Calculated properties

At the HSE06-D3(BJ)//r2SCAN+rVV10 level, the reaction O-AlMeCl* + H2O → O-AlCl(OH)* + CH4 (co-reactant's ligand exchange; following O-H* + AlMe2Cl → O-AlMeCl* + CH4; the grafted Al is bonded to one O and one OH of the surface) on hydroxylated monoclinic HfO2(-111) with 2.3×10¹⁴ cm⁻² terminal and 2.3×10¹⁴ cm⁻² bridging OH groups (1.31 nm² cell) (remark: not checked against measurements) shows an E_ads before reaction (negative = bound) of -1.36 eV, an energy of the separated products relative to the separated reactants of -1.31 eV, a reaction energy for the lowest-energy site found, between separated reactants and separated products of -1.72 eV, a reaction energy excluding product desorption (separated reactants to adsorbed products) of -1.64 eV and an E_des of the gaseous product of 0.32 eV. According to r2SCAN, the Mg_Si-P_Si complex in 4H-SiC (4H polytype, charge -1, C1 symmetry, local vibrational mode: the highest of 2, mostly of atoms other than the defect's P) (remark: may lie within the host's longitudinal optical band) has a harmonic frequency ω of 971 cm⁻¹. According to PBEsol on HSE06 geometries, the Si_Hf-H_i complex in zircon-type HfSiO4 (charge 0, spin 1/2, about C1 symmetry, nucleus: Hf with 8 O at 2.07 to 2.27 Å, 6.97 Å from the atom with the most spin) (remark: this charge is never the stable one) has a local spin population from Voronoi analysis of 0.001 electrons. According to ωB97X-D3(BJ), the gas-phase formation of PH2SiHCl2 and HCl from SiHCl3 and PH3 by protonolysis has a length of the reacting Si–Cl bond in the first reactant of 2.03 Å, a Mayer bond order (MBO) of the reactive Si–Cl bond in the first reactant of 1.22, an atomic charge of Si in the first reactant from Hirshfeld population analysis of 0.35 e, a length of the reacting H–P bond in the second reactant of 1.42 Å and a MBO of the reacting H–P bond in reactant 2 of 0.98. At the PBE0-D3(BJ)//ωB97X-D3(BJ) level, the bimolecular gas-phase insertion step SiHCl + WOCl4 → WO(SiHCl2)Cl3 (remark: the same calculation in ωB97M-V missed its lab check on transition metals' reaction enthalpies) shows a ΔH_rxn at 298 K of -231.0 kJ/mol. According to r2SCAN, an O atom (bonded to 3 Ga; 2.60 Å from the defect) at an O vacancy (charge +2; the missing O was bonded to 3 Ga; nearest metals Ga at 1.8 Å, Ga at 1.9 Å, Ga at 2.6 Å, Ga at 3.2 Å and Ga at 3.3 Å) in amorphous Ga-Zn oxide (Ga:Zn = 5:1) (remark: not checked against measurements; a learned potential made the glass; includes a lasting rearrangement of the glass; without the cell's charged background, about 0.2 eV higher per unit of positive charge; with the core hole its sign may differ) has an O 1s XPS binding energy shift (initial-state approximation) referenced to the mean of all O sites in the defect-free film of -0.33 eV and an O 1s binding energy shift in the initial-state approximation, relative to the same atom without the defect of 0.00 eV. According to r2SCAN, a Ga atom (with a share of the trapped electrons; neighbours O at 1.81, 1.84 and 1.87 Å; nearest metal In at 2.65 Å; 2.96 Å from the defect) at interstitial H (charge -1; as a hydroxyl; nearest metals Zn at 2.5 Å, Zn at 2.7 Å, Zn at 2.8 Å, Zn at 2.8 Å and Ga at 3.0 Å) in In-Ga-Zn oxide (amorphous, 1:1:4 metal atomic ratio) (remark: not checked against measurements; a learned potential made the glass; metals trap two of the electrons, and in HSE06 such forms are almost never as stable as charge +1; without the cell's charged background, about 0.2 eV higher per unit of positive charge; with the core hole its sign may differ) has a Ga 1s XPS binding energy shift (initial-state approximation) referenced to the mean of all Ga sites in the defect-free film of 0.51 eV and a Ga 1s binding energy shift in the initial-state approximation, relative to the same atom without the defect of 0.53 eV. At the PBE0-D3(BJ)/SMD//B3LYP-D4 level, the aqueous cleavage of the Si-O bond of Si-OH at a corner of the cube Si8O12, whose other corners bear H (a cluster model of SiO2) by acid hydrolysis with H3O⁺ (3 further explicit waters, etchant at 1 mol/L, associative path) (remark: this method missed its lab check; probably too high, as the hydronium must stay beside the bond) shows an activation free energy at 25 °C (largest rise from the reactants or any earlier minimum) of 94.5 kJ/mol and a lg(k/s⁻¹) per bond from Eyring theory at 25 °C and c(etchant) = 1 mol/L of -3.8.